Calculated properties

Calculations on a neutral vacancy on the Zn sublattice (VZn) (site 2 of 2) in Mg3Zn4O7 (#12) (28-atom simulation cell) with DFT-r2SCAN yield an average nearest-neighbor outward relaxation at the defect site of 0.137 Å and a maximum atomic displacement in the host lattice of 0.168 Å. With DFT-r2SCAN, we obtain for neutral antisite Zn on the Ag sublattice (ZnAg) in Mg3Y3Ag2Zn (#157) (27-atom simulation cell) an average nearest-neighbor outward relaxation at the defect site of -0.013 Å and a maximum atomic displacement in the host lattice of 0.025 Å.